Computed values

[r2SCAN+D3(BJ)] NbSe2 (niobium selenide) in P6_3/mmc, no. 194, Y replacing Nb (site 2 of 2), substitution level 1/12: D(E) averaged from about 0.4 eV below to about 0.4 eV above EF = 0.572 states/eV per atom
[hybrid DFT (HSE06)] Mg2Cu3P (magnesium copper phosphide) in P6_3/mmc, no. 194, Au replacing Mg, substitution level 1/12: D(E) averaged from about 0.4 eV below to about 0.4 eV above EF = 0.156 states/eV per atom